Compound & Case & Functional & Remark & Result \\
\hline
clean (110) surface of RuAl & surface Ru atom (bonded to 6 Al and 4 Ru, and to 2 C of the adsorbate; 0.1 Å above the adsorbate-free surface's top heavy atom; one of 2 alike) beside intact adsorbed benzotriazole, coverage = 1.00/nm2 & RPBE ΔSCF on r2SCAN+rVV10 geometries & its lab check passed, but had no case like this & Ru 3d5/2 binding energy shift relative to the substrate peak 0.26 eV \\
Si(111), with one H on each top Si atom & Ru atom (in H2O4Ru; bonded to 4 O, and to 3 Si of the surface) of reacted RuO4 (split into Ru (on Si), 2 × OH (with H from the slab, on Si) and 2 × O (on Si)), coverage 0.87 per nm² & r2SCAN ΔSCF on r2SCAN+rVV10 geometries & not checked against measurements; other products may be lower; less sure, as electrons probably drifted into a level that the hole pulls down; less sure for a transition metal in a compound & Ru 3d5/2 binding energy shift relative to Ru bonded to 4 O in gas-phase RuO₄ -12.26 eV; electronic relaxation part of the ruthenium 3d5/2 XPS shift, referenced to Ru attached to 4 O in RuO₄ vapour -3.27 eV \\